Computed values

Task: estimate the r2SCAN+rVV10 result for KAg2PS4 [I-42m, #121].
Answer: ΔEf -0.6 eV per atom